Within HSE06-D3(BJ)//r2SCAN+rVV10, the ligand transfer F* + TiCl4 → Cl* + TiFCl3, which hands Cl to a top Ga atom (originally bonded to 3 F and 2 O; already with 2 Cl in place of as many F) on fluorinated beta-Ga₂O₃(010), 11.6 F/nm² (1.37 nm² surface cell) (remark: not checked against measurements; the surface is metastable, as it has a lower form) is found to have an energy of the most strongly bound state found (relative to the separated reactants) of -1.89 eV. Within HSE06 on r2SCAN+rVV10 geometries, non-polar orthorhombic Hf₀.₅Zr₀.₅O₂ (space group Pbcn) co-doped with 3.12 cat.% Ge and 3.12 cat.% Ce (zero external stress, random alloy modelled by one Hf₁₅Zr₁₅GeCeO₆₄ SQS) (remark: not checked against measurements) is found to have an energy relative to the polar Pca21 phase of 11.1 meV per formula unit. Within optB88-vdW//rev-vdW-DF2, AlHI(ads) → AlI(ads) + H(ads) on Al-terminated NiAl(100) (remark: this method puts whole depositions too far uphill) is found to have a reaction energy (each species adsorbed separately) of -0.36 eV. Within r2SCAN on HSE06 geometries, tungsten substituting for aluminum (W(Al)) in wurtzite aluminum nitride (charge +1, spin 1, about C3v symmetry, nucleus: N with 3 Al at 1.91 Å and 1 W at 2.09 Å, 2.09 Å from the atom with the most spin) (remark: in a test radical the isotropic part was over 25% off the all-electron value) is found to have an isotropic ¹⁴N hyperfine coupling a of 0.13 MHz and an axial ¹⁴N hyperfine coupling b (A∥ = a + 2b) of -1.12 MHz. An O atom (bonded to 3 In and 1 Ga; 3.88 Å from the defect) at interstitial H (charge +1; as a hydroxyl; nearest metals In at 2.5 Å, In at 2.5 Å, Ga at 2.5 Å, Ga at 2.5 Å and In at 2.9 Å) in amorphous In-Ga-Zn oxide (In:Ga:Zn = 2:1:1) was studied in r2SCAN meta-GGA (remark: such values missed their lab check; a learned potential made the glass), where its quadrupole coupling C_Q of ¹⁷O equals 1.48 MHz and its field-gradient asymmetry η equals 0.85. Within HSE06 hybrid DFT, Au on Si's site in zinc-blende SiGe (F-43m) (an ordered alloy, net spin 2 μB at charge +1 and 1 μB at charge 0) (remark: the spin is unsure; a lower electronic state was found; from an extrapolated curve; such barriers missed their lab check, and real ones can be far lower) is found to have a classical capture barrier from the configuration-coordinate curves (hole capture at charge 0) of 0.01 eV. C diffusion along the Σ27 (115)[1-10] symmetric tilt grain boundary in fcc Cu was studied in r2SCAN meta-GGA (remark: this method missed its lab check), where its segregation energy from its most stable site in bulk Cu (negative if bound) equals -0.55 eV. the reactant complex of the gas-phase insertion Al(CH3CH(CH3)O)(CH3)2 + GeH2 → Al(CH3CH(CH3)O)(GeH2CH3)(CH3) (singlet) was studied in PBE0-D3(BJ)//ωB97X-D3(BJ) (remark: not checked against measurements), where its enthalpy at 298 K relative to the separated reactants equals -155.4 kJ/mol. O vacancy with added S near the amorphous SiO₂/amorphous InGaZnO₄ interface (model 2) (in the amorphous SiO₂, 0.4 Å away from interface 1) was studied in HISS (remark: one site in one model; a metastable level in HSE06; the defect moves or rebonds away from this site; includes a wider rearrangement of the stack; the same calculation in HSE06 missed its lab check), where its transition level above valence band of amorphous InGaZnO4 (+2/+1) equals 2.07 eV. Within DFT-LDA, perovskite CaTiO₃ with 2 Bi substituting for Ca and 1 Ca vacancy per 8 formula units (lowest-energy configuration found, zero stress, space group Pm, pseudocubic axes with a ≤ b ≤ c) (remark: the same calculation in r2SCAN+rVV10 missed its lab check; the perovskite cell's tilts and polarity may come from its cation order; the cell is polar, so this may be a frozen ferroelectric's response) is found to have a soft-mode frequency along a of 83 cm-1, a soft-mode frequency along b of 100 cm-1, a soft-mode frequency along c of 92 cm-1, a soft-mode share of the ionic permittivity along a of 0.12, a soft-mode share of the ionic permittivity along b of 0.47 and a soft-mode share of the ionic permittivity along c of 0.10. Within r2SCAN+rVV10, an N atom (bonded to 2 C and Hf) of intact adsorbed HfCp(NMe2)3 on clean (110) surface of tantalum (surface coverage 0.81 nm⁻²) (remark: partly dissociated, with a bond stretched by over 18%) is found to have a bond length N-C of 1.45 Å, a bond length N-Hf of 2.09 Å and a height above the adsorbate-free surface's top heavy atom of 4.6 Å. interstitial La in amorphous W₂C (initially placed in the largest voids and relaxed, averaged over sites) was studied in RPBE on r2SCAN geometries (remark: not checked against measurements; a learned potential made the glass), where its solution energy (against bulk La) equals 2.37 eV. Within optB86b-vdW on r2SCAN geometries, zirconium substituting for nickel (Zr(Ni)) in Ni-Al compound Ni₂Al₃ (P3̄m1) (remark: not checked against measurements) is found to have a solution energy (against bulk Zr and bulk Ni) of 2.66 eV. Within ωB97M-V/SMD//B3LYP-D4, the cleavage of the Ge–Ge bond in GeH₂(GeH₃)-GeH₃ (Ge cluster model) by HF in aqueous solution (2 additional explicit water molecules, 1 M etchant, direct pathway without adduct formation) (remark: this method missed its lab check) is found to have a Gibbs energy of the reactant complex relative to the separated reactants (25 °C) of 25.7 kJ/mol, a Gibbs energy of the transition state relative to the separated reactants (Ge-F forms, Ge-Ge breaks and 3 H transfers, 25 °C) of 173.1 kJ/mol and a Gibbs energy of the product complex relative to the separated reactants (25 °C) of 27.8 kJ/mol. Si₂H₆ adsorbed on the Ir(111) surface precovered with 7.8 × 10^14 Cl atoms/cm² (surface cell area 1.03 nm²) was studied in RPBE//rev-vdW-DF2 (remark: the same calculation in rev-vdW-DF2 missed its lab check on clean surfaces; the layer rearranges into a higher form than its reference, and a lower one may exist; a pose with a barely broken bond is lower; an adsorbed state may be short-lived; it may split as it lands; the search may have missed a lower arrangement of the layer), where its adsorption energy (negative if bound) equals 0.64 eV. Within transition-state theory on r2SCAN+rVV10, an isolated Cu atom adsorbed on 1L-WSe₂ at +1.5% biaxial strain (remark: this method missed its lab check on barriers) is found to have a rate per path of hopping in the easiest direction (25 °C) of 1.5e+08 s⁻¹, a rate per path of hopping in the easiest direction (100 °C) of 1.3e+09 s⁻¹, a rate per path of hopping in the easiest direction (250 °C) of 1.4e+10 s⁻¹ and a rate per path of hopping in the easiest direction (400 °C) of 5.2e+10 s⁻¹. A Ga atom (bonded to 4 O at 1.84 to 1.89 Å) in amorphous InGaZnO_x (In/Ga/Zn molar ratio 2/1/3) (quenched sample no. 4, free of defects) was studied in r2SCAN with semicore states (remark: such values missed their lab check; a learned potential made the glass), where its quadrupole coupling C_Q of ⁷¹Ga equals -18.9 MHz. interstitial Ag in amorphous HfO₂ (+2 charge state, Fermi level at the middle of the gap, averaged over supercells using the most stable site in each) was studied in r2SCAN meta-GGA (remark: not checked against measurements; a learned potential made the glass; charge or spin leaves the guest in some cells; the glass settled further in some cells), where its solution energy (against bulk Ag) equals 3.30 eV and its solution energy (against a free Ag atom) equals 0.43 eV. As on Si's site next to Sb on Si's site in diamond cubic Si (Fd-3m) (net spin 1 μB at charge +1 and 0 μB at charge 0) was studied in HSE06 hybrid DFT (remark: it has rearranged away from the named sites; the pair isn't bound at some charges; from an extrapolated curve; such values missed their lab check), where its relaxation energy (charge 0, from the geometry of charge +1) equals 0.31 eV. Within r2SCAN+rVV10, a free-standing (111)-cut slab of CaF₂-type CeO₂ (Fm-3m) containing 5 cation planes (adsorbate density 5 HF/51 Å² on each face) (remark: not checked against measurements) is found to have a mean cation Bader charge in cation layer 1 (counted from the surface, mean of both faces) of 2.45 e, a mean cation Bader charge in cation layer 2 (counted from the surface, mean of both faces) of 2.39 e and a mean cation Bader charge in cation layer 3 (counted from the surface, mean of both faces) of 2.39 e. interstitial H in amorphous In-Ga oxide (In:Ga = 1:2) (180-atom sample no. 7) was studied in HISS + transition-state theory with r2SCAN prefactors (remark: a learned potential made the glass; the activation energy is too high, to judge by measurements), where its log10 of the defect's diffusivity in cm²/s (charge +1, at 300 °C) equals -14.0 and its log10 of the defect's diffusivity in cm²/s (charge +1, at 400 °C) equals -12.2. An ordered monolayer of the thiol C8H18S (R-SH → RS* + ½ H2, R = octyl) on bare tetragonal W₂N(001), of the β-Mo₂N type was studied in BEEF-vdW on rev-vdW-DF2 geometries (remark: this kind of calculation missed its lab check), where its packing density with the lowest energy per molecule (out of 3.64 and 5.46) equals 3.64 molecules/nm². Within r2SCAN+rVV10, Cu_6 on clean Ge(100)-p(2×2) with buckled dimers (putative global minimum, unreacted with the surface) (remark: this method missed its lab check; rests on an intact structure that is metastable against reacting with the surface) is found to have an energy per atom relative to the bulk metal of 0.71 eV and a binding energy per atom against free atoms (positive if bound) of 3.42 eV. An O atom (neighbours Zn at 1.93 Å (which has 5 O), Ga at 1.94 Å (3 O), Zn at 2.10 Å (4 O), Zn at 2.10 Å (4 O); 3.27 Å from the defect) at an O vacancy (charge 0; the missing O was bonded to 2 Ga and 2 Zn; nearest metals Zn at 1.5 Å, Ga at 1.5 Å, Zn at 2.3 Å, Ga at 2.3 Å and Ga at 3.5 Å) in amorphous InGaZnO_x (In/Ga/Zn molar ratio 1/3/2) was studied in r2SCAN meta-GGA (remark: not checked against measurements; a learned potential made the glass; with the core hole its sign may differ), where its initial-state O 1s binding-energy shift (relative to its element's mean in the defect-free film) equals -0.09 eV and its initial-state O 1s binding-energy shift (relative to the same atom without the defect) equals -0.39 eV.